DFT-HSE06 gives Cr_Mo–H_ad complex in free-standing monolayer 2H-MoS2 a thermodynamically stable charge state with the Fermi level at mid-gap of 0.00 e, a most positive stable charge state of 1 e and a lower limit of the stable charge-state range of -1 e. dielectric-dependent range-separated hybrid r2SCAN predicts that Ru_W+V_Se defect complex in free-standing 2H-WSe2 single layer has a thermodynamically stable charge state with the Fermi level at mid-gap of 0.00 e, a most positive stable charge state of 1 e and a lower limit of the stable charge-state range of -1 e.